Simulation summary

Task: estimate the r2SCAN with HSE06 band edges result for WSi2 on AlN(0001) (remark: this method failed its lab check).
Answer: electron barrier 2.99 eV and hole barrier 2.62 eV